Computed values

C_Si substitutional defect near the nitrided SiO2/4H-SiC(11-20) interface, 0.9 Å into the 4H-SiC from interface 1; hybrid DFT (HSE06) (remark: one site in one model; one charge is only metastable; this method missed its lab check); thermodynamic charge-state transition energy (+2/+1) measured from the valence band top of 4H-SiC: -0.43 eV; thermodynamic charge-state transition energy (0/-1) measured from the valence band top of 4H-SiC: 3.42 eV; thermodynamic charge-state transition energy (-1/-2) measured from the valence band top of 4H-SiC: 3.84 eV